Simulation summary

Compound  System  Theory  Remark  Ratio of free-carrier concentration in the host bands to dopant concentration
P-doped GaAs (F-43m, 6.9×10²⁰ cm⁻³, 3.12% of As sites substituted)  periodic neutral impurities, r2SCAN lattice of the undoped host, spin-orbit coupling neglected  TASK on r²SCAN geometries  not checked against measurements  0.00
2H-MoSe<sub>2</sub>:F (P63/mmc, [F] = 3.2×10²⁰ cm⁻³, 1% of Se sites)  bulk layered crystal, periodic neutral dopants, undoped r2SCAN+rVV10 lattice, site symmetry m, no SOC  TASK on r²SCAN+rVV10 geometries  not checked against measurements; another form is close in energy, and other methods may prefer it; one dopant per cell can't show mixed charge states  0.00